Calculated properties

At the LAK on r2SCAN geometries level, an O atom (bonded to 3 In and 1 Zn; 2.69 Å from the defect) at interstitial H (charge +1; as a hydroxyl; nearest metals Zn at 2.4 Å, In at 2.5 Å, In at 2.8 Å, In at 3.0 Å and In at 3.1 Å) in amorphous oxide with a metal composition of In:Ga:Zn = 5:1:3 (remark: such values missed their lab check; a learned potential made the glass) shows a NQCC C_Q for ¹⁷O of 1.89 MHz. According to DFT-r2SCAN, an O atom (bonded to 2 In and 2 Zn at 2.07 to 2.24 Å) in amorphous In-Zn oxide (In:Zn = 1:3) (defect-free, quenched sample 2) (remark: such values missed their lab check; a learned potential made the glass) has a NQCC C_Q for ¹⁷O of -1.90 MHz and a quadrupolar asymmetry of 0.86. According to HSE06 on r2SCAN geometries, an O atom (bonded to 2 Ga and 1 Zn at 1.87 to 1.96 Å) in amorphous InGaZnO4 of low density (5.24 g/cm³) (defect-free, quenched sample 2) (remark: such values missed their lab check; a learned potential made the glass) has a NQCC C_Q for ¹⁷O of 4.67 MHz. At the LAK on r2SCAN geometries level, an O atom (bonded to 3 Ga; to 1 In and 2 Ga without the defect; 3.52 Å from the defect) at interstitial H (charge -1; as a hydroxyl; nearest metals In at 2.6 Å, In at 2.7 Å, In at 2.9 Å, In at 2.9 Å and Ga at 3.2 Å) in amorphous In-Ga-Zn oxide (In:Ga:Zn = 3:2:1) (remark: such values missed their lab check; a learned potential made the glass; it may ionize in a larger cell; metals trap two of the electrons, and in HSE06 such forms are almost never as stable as charge +1; the sign means little, as η is near 1) shows a NQCC C_Q for ¹⁷O of -2.27 MHz. At the DFT-r2SCAN level, an O atom (bonded to 3 In; 3.77 Å from the defect) at interstitial H (charge +1; as a hydroxyl; nearest metals In at 2.5 Å, In at 2.8 Å, In at 2.9 Å, In at 3.1 Å and In at 3.1 Å) in amorphous oxide with a metal composition of In:Ga:Zn = 3:1:1 (remark: such values missed their lab check; a learned potential made the glass) shows a NQCC C_Q for ¹⁷O of 3.02 MHz and a quadrupolar asymmetry of 0.85. According to DFT-r2SCAN, an O atom (bonded to 3 In and 1 Zn; 3.38 Å from the defect) at an O vacancy holding two H (charge +2; as one H on metal and a hydroxyl; the missing O was bonded to 1 In, 1 Ga and 2 Zn; nearest metals Ga at 1.8 Å, Zn at 2.1 Å, In at 2.5 Å, Zn at 2.9 Å and Zn at 3.5 Å) in amorphous In-Ga-Zn oxide (In:Ga:Zn = 4:2:3) (remark: such values missed their lab check; a learned potential made the glass) has a NQCC C_Q for ¹⁷O of 2.47 MHz and a quadrupolar asymmetry of 0.66. According to HSE06 on r2SCAN geometries, an O atom (bonded to 4 Zn; 2.92 Å from the defect) at interstitial H (charge +1; as a hydroxyl; nearest metals Zn at 2.5 Å, Zn at 2.6 Å, In at 2.8 Å, Zn at 2.8 Å and Zn at 2.9 Å) in amorphous oxide with a metal composition of In:Ga:Zn = 1:1:2 (remark: such values missed their lab check; a learned potential made the glass) has a NQCC C_Q for ¹⁷O of -0.93 MHz. At the DFT-r2SCAN level, an O atom (bonded to 3 Ga; 3.16 Å from the defect) at an O vacancy (charge 0; the missing O was bonded to 2 Ga; nearest metals Ga at 1.3 Å, Ga at 1.6 Å, Ga at 3.0 Å, Ga at 3.5 Å and Ga at 3.7 Å) in Ga2O3 (amorphous) (remark: such values missed their lab check; a learned potential made the glass; includes a lasting rearrangement of the glass) shows a NQCC C_Q for ¹⁷O of 5.24 MHz and a quadrupolar asymmetry of 0.65. At the DFT-r2SCAN level, an O atom (bonded to 2 In and 1 Ga at 1.83 to 2.11 Å) (the lower in coupling of 2 such) in indium gallium oxide (amorphous, 3 In per 1 Ga) (no defects, quench #2) (remark: such values missed their lab check; a learned potential made the glass) shows a NQCC C_Q for ¹⁷O of 5.20 MHz and a quadrupolar asymmetry of 0.49. According to DFT-r2SCAN, an O atom (bonded to 2 Ga and 1 Zn; 3.74 Å from the defect) at interstitial H (charge -1; as a hydroxyl; nearest metals Ga at 2.5 Å, Ga at 2.5 Å, Zn at 2.6 Å, Zn at 2.7 Å and Ga at 3.1 Å) in amorphous Ga-Zn oxide (Ga:Zn = 2:1) (remark: such values missed their lab check; a learned potential made the glass; metals trap two of the electrons, and in HSE06 such forms are almost never as stable as charge +1; includes a lasting rearrangement of the glass) has a NQCC C_Q for ¹⁷O of 6.03 MHz and a quadrupolar asymmetry of 0.40. According to r2SCAN with semicore states, an O atom (bonded to 2 In and 2 Zn at 1.98 to 2.12 Å) in amorphous oxide with a metal composition of In:Ga:Zn = 2:1:2 (no defects, quench #2) (remark: such values missed their lab check; a learned potential made the glass) has a NQCC C_Q for ¹⁷O of 3.13 MHz. At the HSE06 on r2SCAN geometries level, an O atom (bonded to 1 Ga and 3 Zn; 3.56 Å from the defect) at interstitial H (charge +1; as a hydroxyl; nearest metals Ga at 2.4 Å, Zn at 2.4 Å, Ga at 2.6 Å, In at 2.9 Å and Ga at 3.1 Å) in amorphous oxide with a metal composition of In:Ga:Zn = 1:3:6 (remark: such values missed their lab check; a learned potential made the glass) shows a NQCC C_Q for ¹⁷O of -2.26 MHz. At the LAK on r2SCAN geometries level, an O atom (bonded to 1 In and 3 Zn at 1.96 to 2.21 Å) in indium zinc oxide (amorphous, 1 In per 2 Zn) (no defects, quench #1) (remark: such values missed their lab check; a learned potential made the glass) shows a NQCC C_Q for ¹⁷O of 4.19 MHz. According to LAK on r2SCAN geometries, an O atom (bonded to 1 In and 2 Ga; 2.55 Å from the defect) at interstitial H (charge -1; as H on metal; nearest metals In at 1.9 Å, In at 2.0 Å, Ga at 2.6 Å, In at 2.9 Å and Ga at 3.4 Å) in indium gallium oxide (amorphous, 1 In per 1 Ga) (remark: such values missed their lab check; a learned potential made the glass; usually not the lowest form at this charge; includes a lasting rearrangement of the glass) has a NQCC C_Q for ¹⁷O of 5.28 MHz. According to DFT-r2SCAN, an O atom (bonded to 3 In and 1 Zn; 2.64 Å from the defect) at an O vacancy holding one H (charge +1; as H on metal; the missing O was bonded to 3 In and 1 Zn; nearest metals Zn at 1.9 Å, In at 2.1 Å, In at 2.2 Å, In at 2.4 Å and In at 3.6 Å) in amorphous In-Ga-Zn oxide (In:Ga:Zn = 4:1:1) (remark: such values missed their lab check; a learned potential made the glass) has a NQCC C_Q for ¹⁷O of 5.04 MHz and a quadrupolar asymmetry of 0.34. At the LAK on r2SCAN geometries level, an O atom (bonded to 1 In and 2 Ga; 3.85 Å from the defect) at interstitial H (charge -1; as a hydroxyl; nearest metals Zn at 2.4 Å, In at 2.7 Å, In at 2.8 Å, Ga at 2.8 Å and Ga at 3.0 Å) in amorphous In-Ga-Zn oxide (In:Ga:Zn = 1:3:2) (remark: such values missed their lab check; a learned potential made the glass; it may ionize in a larger cell; metals trap two of the electrons, and in HSE06 such forms are almost never as stable as charge +1) shows a NQCC C_Q for ¹⁷O of -3.89 MHz. At the LAK on r2SCAN geometries level, an O atom (bonded to 3 In at 2.04 to 2.19 Å) in amorphous oxide with a metal composition of In:Ga:Zn = 3:1:2 (no defects, quench #7) (remark: such values missed their lab check; a learned potential made the glass) shows a NQCC C_Q for ¹⁷O of 2.29 MHz. According to DFT-r2SCAN, an O atom (of a hydroxyl; neighbours In at 2.17 Å (which has 6 O), In at 2.21 Å (6 O), In at 2.34 Å (6 O); H at 1.007 Å; 1.01 Å from the defect) at interstitial H (charge -1; as a hydroxyl; nearest metals In at 2.4 Å, In at 2.6 Å, In at 2.7 Å, In at 2.8 Å and Ga at 3.1 Å) in amorphous In-Ga oxide (In:Ga = 2:1) (remark: such values missed their lab check; a learned potential made the glass; metals trap two of the electrons, and in HSE06 such forms are almost never as stable as charge +1) has a NQCC C_Q for ¹⁷O of -3.68 MHz and a quadrupolar asymmetry of 0.72. According to HSE06 on r2SCAN geometries, an O atom (bonded to 2 In and 2 Zn; 3.95 Å from the defect) at an O vacancy holding two H (charge +2; as one H on metal and a hydroxyl; the missing O was bonded to 2 In and 1 Zn; nearest metals Zn at 1.9 Å, In at 2.0 Å, In at 2.3 Å, In at 3.2 Å and In at 3.4 Å) in indium zinc oxide (amorphous, 1 In per 1 Zn) (remark: such values missed their lab check; a learned potential made the glass) has a NQCC C_Q for ¹⁷O of 2.79 MHz. According to HSE06 on r2SCAN geometries, an O atom (bonded to 2 In and 1 Ga at 1.84 to 2.13 Å) in amorphous In-Ga-Zn oxide (In:Ga:Zn = 2:2:1) (defect-free, quenched sample 7) (remark: such values missed their lab check; a learned potential made the glass) has a NQCC C_Q for ¹⁷O of 6.26 MHz. According to HSE06 on r2SCAN geometries, an O atom (bonded to 1 In and 3 Zn; to 2 In and 2 Zn without the defect; 2.62 Å from the defect) at an O vacancy (charge +2; the missing O was bonded to 1 In and 3 Zn; nearest metals Zn at 1.8 Å, Zn at 2.4 Å, Zn at 2.5 Å, Zn at 2.9 Å and In at 3.2 Å) in amorphous In-Ga-Zn oxide (In:Ga:Zn = 5:1:6) (remark: such values missed their lab check; a learned potential made the glass) has a NQCC C_Q for ¹⁷O of -3.62 MHz. According to r2SCAN with semicore states, an O atom (bonded to 2 Ga and 2 Zn at 1.87 to 2.10 Å) in gallium zinc oxide (amorphous, 1 Ga per 1 Zn) (no defects, quench #2) (remark: such values missed their lab check; a learned potential made the glass) has a NQCC C_Q for ¹⁷O of 3.03 MHz. According to LAK on r2SCAN geometries, an O atom (bonded to 4 Zn; to 3 Zn without the defect; 3.29 Å from the defect) at an O vacancy holding one H (charge -1; as H on metal; the missing O was bonded to 4 Zn; nearest metals Zn at 1.6 Å, Zn at 1.8 Å, Zn at 1.9 Å, Zn at 2.1 Å and Zn at 2.9 Å) in gallium zinc oxide (amorphous, 1 Ga per 2 Zn) (remark: such values missed their lab check; a learned potential made the glass; it may ionize in a larger cell; metals trap two of the electrons, and in HSE06 such forms are almost never as stable as charge +1) has a NQCC C_Q for ¹⁷O of -2.53 MHz. According to LAK on r2SCAN geometries, an O atom (bonded to 1 In, 1 Ga and 1 Zn; 3.10 Å from the defect) at an O vacancy (charge 0; the missing O was bonded to 3 Ga; nearest metals Ga at 1.4 Å, Ga at 1.6 Å, Ga at 2.1 Å, Ga at 2.8 Å and Ga at 3.4 Å) in amorphous oxide with a metal composition of In:Ga:Zn = 1:4:1 (remark: such values missed their lab check; a learned potential made the glass) has a NQCC C_Q for ¹⁷O of 4.84 MHz.